r2SCAN+rVV10 gives the band of the bend of OH bonded to Si (mixed with the motion of the slab's own bonds; the 3rd highest in wavenumber of 3 such; 2 modes per cell) at the reacting site after the step O-H* + O-MoOCl3* → (O)2MoOCl2* + HCl (earlier: MoOCl4 binds at O-H and loses Cl as HCl) on amorphous SiO2 with 4.1 OH/nm² (computational cell 1.5 nm² in area) (remark: not checked against measurements; one small patch, and a learned potential made the glass; the product may have lower forms) an IR intensity per cell from the dynamic dipole normal to the surface of 50 km/mol.